First-principles data

With r²SCAN, we obtain for La2Pt4AuSb3 (P-4m2) an optical dielectric constant (real part, 633 nm) of 2.7 and an imaginary part of the relative permittivity at 633 nm of 18.
Calculations on SrIrGa2 (Cmcm) with r²SCAN yield an optical dielectric constant (real part, 633 nm) of -7.3 and an imaginary part of the relative permittivity at 633 nm of 15.
With r²SCAN, we obtain for Ca2PtZn4Ga3 (P-4m2) an optical dielectric constant (real part, 633 nm) of -6.5 and an imaginary part of the relative permittivity at 633 nm of 16.
Calculations on Mg5Au2Zn (Pbam) with r²SCAN yield an optical dielectric constant (real part, 633 nm) of -24 and an imaginary part of the relative permittivity at 633 nm of 15.
With r²SCAN, we obtain for Ti4GaP (P4/mcc) an optical dielectric constant (real part, 633 nm) of 0.66 and an imaginary part of the relative permittivity at 633 nm of 22.
With r²SCAN, we obtain for ZrTa2Ga (Cmcm) an optical dielectric constant (real part, 633 nm) of -0.73 and an imaginary part of the relative permittivity at 633 nm of 17.
With r²SCAN, we obtain for Sc4BiAs2 (Cmcm) an optical dielectric constant (real part, 633 nm) of 12 and an imaginary part of the relative permittivity at 633 nm of 12.
With r²SCAN, we obtain for NiZn6 (Cmcm) an optical dielectric constant (real part, 633 nm) of -6.7 and an imaginary part of the relative permittivity at 633 nm of 25.
Calculations on Sc3NiZn2 (P4/mmm) with r²SCAN yield an optical dielectric constant (real part, 633 nm) of 2.6 and an imaginary part of the relative permittivity at 633 nm of 11.
Calculations on Sr2Ca6Pd (Fm-3m) with r²SCAN yield an optical dielectric constant (real part, 633 nm) of -9.0 and an imaginary part of the relative permittivity at 633 nm of 5.5.
With r²SCAN, we obtain for Sc2O2Te (P63/mmc) an optical dielectric constant (real part, 633 nm) of 10 and an imaginary part of the relative permittivity at 633 nm of 3.5.
With r²SCAN, we obtain for La3PtAg2 (Cmmm) an optical dielectric constant (real part, 633 nm) of -0.96 and an imaginary part of the relative permittivity at 633 nm of 13.
Calculations on Ti10GaSb6 (P-31m) with r²SCAN yield an optical dielectric constant (real part, 633 nm) of 0.16 and an imaginary part of the relative permittivity at 633 nm of 17.
With r²SCAN, we obtain for HfTi2Nb (P4/mmm) an optical dielectric constant (real part, 633 nm) of -2.9 and an imaginary part of the relative permittivity at 633 nm of 15.
With r²SCAN, we obtain for Ca2Rh2Zn3Ga (Cm) an optical dielectric constant (real part, 633 nm) of -7.2 and an imaginary part of the relative permittivity at 633 nm of 17.
Calculations on RhZn2In (I4/mmm) with r²SCAN yield an optical dielectric constant (real part, 633 nm) of 5.5 and an imaginary part of the relative permittivity at 633 nm of 17.
Calculations on Ca4Pd2PtAg (R-3m) with r²SCAN yield an optical dielectric constant (real part, 633 nm) of -12 and an imaginary part of the relative permittivity at 633 nm of 9.5.
Calculations on Ta5Tc4Os (P4/mmm) with r²SCAN yield an optical dielectric constant (real part, 633 nm) of 29 and an imaginary part of the relative permittivity at 633 nm of 33.
With r²SCAN, we obtain for La8Ir3PdAu4 (R-3m) an optical dielectric constant (real part, 633 nm) of -14 and an imaginary part of the relative permittivity at 633 nm of 15.
Calculations on Y4AuZn2Al (R-3m) with r²SCAN yield an optical dielectric constant (real part, 633 nm) of 2.2 and an imaginary part of the relative permittivity at 633 nm of 18.
Calculations on HfPt9Al2 (P4/mmm) with r²SCAN yield an optical dielectric constant (real part, 633 nm) of 19 and an imaginary part of the relative permittivity at 633 nm of 33.
Calculations on NiIrO4 (Cmmm) with r2SCAN+U yield an optical dielectric constant (real part, 633 nm) of 5.5 and an imaginary part of the relative permittivity at 633 nm of 13.
Calculations on Sr2PdIn6 (P-3m1) with r²SCAN yield an optical dielectric constant (real part, 633 nm) of -14 and an imaginary part of the relative permittivity at 633 nm of 13.
Calculations on platinum(III) oxide (Cmmm) with r²SCAN yield an optical dielectric constant (real part, 633 nm) of 7.7 and an imaginary part of the relative permittivity at 633 nm of 15.